Calculated properties

With PBEsol, we obtain for a sheet of Sb2SeTe2 (-1.5% biaxial strain in its plane) an energy relative to the unstrained cell of 4.084 meV/atom and a mean in-plane stress, positive in tension of -1.321 N/m.

Calculations on Al3 Co3 Ti2 [P-4m2] ((001)-plane biaxial strain: +1.5%) with PET-OMat-S (machine-learned potential) yield an energy relative to the unstrained cell of 3.175 meV/atom and a mean in-plane stress, positive in tension of 2.450 GPa.

With r2SCAN, we obtain for Ge9SnSi2 [Cm] (+3% uniaxial strain along [010]) an energy relative to the unstrained cell of 7.971 meV/atom and a uniaxial stress, positive in tension of 3.770 GPa.

Calculations on ordered Cd0.25Zn0.75S0.5Te0.5 [P-4m2] ((001)-plane biaxial strain: -0.8%) with LDA yield an energy relative to the unstrained cell of 0.638 meV/atom and a mean in-plane stress, positive in tension of -0.536 GPa.

Calculations on 4H-zinc sulfide [P6_3mc] ((0001)-plane biaxial strain: -3%) with PBE yield an energy relative to the unstrained cell of 18.02 meV/atom and a mean in-plane stress, positive in tension of -4.772 GPa.

With LDA, we obtain for an isolated sheet of Bi1 Sb1 Se3 (+4.8% in-plane biaxial strain) an energy relative to the unstrained cell of 35.29 meV/atom and a mean in-plane stress, positive in tension of 3.739 N/m.

With MACE-MPA-0 (machine-learned potential), we obtain for Fe1 Mn3 Si4 [R3] (+1% uniaxial strain parallel to [0001]) an energy relative to the unstrained cell of 1.014 meV/atom and a uniaxial stress, positive in tension of 2.826 GPa.

With PBEsol, we obtain for ordered PdSe0.75S1.25 [R3] ((10-10)-plane biaxial strain: +3%) an energy relative to the unstrained cell of 10.50 meV/atom and a mean in-plane stress, positive in tension of 3.303 GPa.

With PBE, we obtain for ordered Hf0.5Ti0.5O2 [C2/m] ((010)-plane biaxial strain: +1%) an energy relative to the unstrained cell of 2.646 meV/atom and a mean in-plane stress, positive in tension of 3.135 GPa.

With r2SCAN, we obtain for ordered Ba0.5Sr0.5TiO3 [P4/mmm] (+1.2% uniaxial strain parallel to [100]) an energy relative to the unstrained cell of 1.650 meV/atom and a uniaxial stress, positive in tension of 3.546 GPa.

Calculations on Mg3 Se1 Te2 [Imm2] ((010)-plane biaxial strain: +1.5%) with CHGNet 0.3.0 (machine-learned potential) yield an energy relative to the unstrained cell of 1.605 meV/atom and a mean in-plane stress, positive in tension of 0.559 GPa.

Calculations on 4H-silicon carbide (+2.4% uniaxial deformation along [1-100], cell otherwise fixed) with MACE-MPA-0 (machine-learned potential) yield an energy relative to the unstrained cell of 8.555 meV/atom and a uniaxial stress, positive in tension of 10.73 GPa.